α-cristobalite SiO2(101) with 4.9 single silanols per nm², etch step (*O)3SiF + HF(g) + H2O(g) → (*O)2SiF2 + *OH + H2O(g) (HF breaking the Si-O back bond, with H2O as the proton's relay; biaxially strained by -4%), 1.50 nm² cell by transition-state theory on HSE06-D3(BJ)//r2SCAN+rVV10 with a CCSD(T) cluster correction (remark: r2SCAN+rVV10 missed its lab check on barriers) -> log base 10 of the per-second reaction rate constant of the adsorbed species at 25 °C -13.9, log base 10 of the per-second reaction rate constant of the adsorbed species at 250 °C -2.9, log base 10 of the per-second reaction rate constant of the adsorbed species at 600 °C 3.0
otherwise H-passivated Si(001)-(2 × 1) surface, reaction Sb(CH3)3(g) → Sb(CH3)2* + CH3* (dissociative adsorption) at the two atoms of one dimer (bare Si and bare Si), 2.36 nm² cell by transition-state theory on HSE06-D3(BJ)//r2SCAN+rVV10 with a ωB97M-V cluster correction (remark: r2SCAN+rVV10 missed its lab check on barriers) -> base-10 log of the elementary-step rate constant, in s⁻¹, from the adsorbed initial state at 1000 °C 6.7